Simulation summary

Ag1 Au2 Bi2 Fr1 K2 [C2/m, no. 12] was studied in DFT (PBEsol) (remark: doubtful), where its direction-averaged hole mass mh (harmonic mean) equals 0.255 m₀.
Cr_Hf in cubic Hf₃N₄ (sublattice concentration 1/12) was studied in r²SCAN+rVV10, where its net spin magnetic moment per cell equals 2 μ_B and its maximum site-projected spin moment equals 2.032 μ_B.
ordered Sc₃Sn₀.₅Ge₀.₅S₂ [C2/m, no. 12] was studied in HSE12s, where its computed electronic band gap equals 0.00 eV.
Within DFT (r2SCAN), a neutral Co vacancy in CoPtZn2 [P4/mmm] (32-atom cell, from the pure elements) is found to have a formation energy of 0.72 eV.
Ta2NbWCo2 [Fmm2] was studied in DFT (PBEsol), where its volume per atom equals 14.7 Å³ per atom.
The (112̄0) surface of NiAs-type CoSb (7.6 Å slab) was studied in SevenNet-0 (machine-learned potential), where its surface energy per unit area equals 1.19 J/m2.
Within DFT (LDA), V_Ge⁰ (3-fold site) in Ge2 S3 Sb1 [P1̄, no. 2] (36 atoms per supercell) is found to have a density of states N(E) averaged over approximately EF ± 0.4 eV of 0.238 states/eV per atom.
Co_Ni in Ba3 Ca1 Ni1 [R3̄m, no. 166] (sublattice concentration 1/7) was studied in HISS, where its density of states N(E) averaged over approximately EF ± 0.4 eV equals 0.687 states/eV per atom.
Within DFT (r2SCAN), a neutral Ni vacancy (next to 8 Ni, 2 Ta and 2 Zn) in TaNi6Zn [P4/mmm] (32-atom cell) is found to have a density of states N(E) averaged over approximately EF ± 0.4 eV of 0.749 states/eV per atom.
Within SCAN+rVV10, a sheet of Hf2TiS5Se [Cm] (2 layers) is found to have an EA of 5.56 eV.
Within DFT (PBEsol), V_Ti⁰ (next to 4 O) in C1 O4 Ti8 [P4̄m2, no. 115] (26 atoms per supercell) is found to have a density of states N(E) averaged over approximately EF ± 0.4 eV of 0.642 states/eV per atom.
Within EV93, a thin film exposing the (101) face of As1 Ba1 Ca1 F1 (slab thickness of about 8 Å, indexed in the ordered cell, Ca atoms nearest the surface replaced with Zn) is found to have a computed electronic band gap of 1.24 eV.
Au1 Ir1 La2 Rh1 [Pm, no. 6] was studied in r²SCAN+SOC, where its density of states N(E) averaged over approximately EF ± 0.4 eV equals 0.586 states/eV per atom.
Within DFT (LDA), Li3 Na3 Ni1 O6 Zn2 [P31m, no. 157] is found to have a net magnetization of 0.13 μ_B/atom.
Within DFT (r2SCAN), the (110) surface of Cs2 F6 Ru1 Tl1 [Fm3̄m, no. 225] (6.5 Å slab) is found to have a surface energy per unit area of 0.15 J/m2.
Ag1 S8 V4 [I4̄m2, no. 119] was studied in MACE-MPA-0 (machine-learned potential), where its elastic stiffness c44 equals 30.62 GPa, its Hill-averaged Poisson ratio equals 0.298, its polycrystalline longitudinal elastic wave velocity vl equals 4.627 km s⁻¹, its polycrystalline shear wave velocity equals 2.482 km s⁻¹ and its Debye temperature (elastic) equals 312.6 K.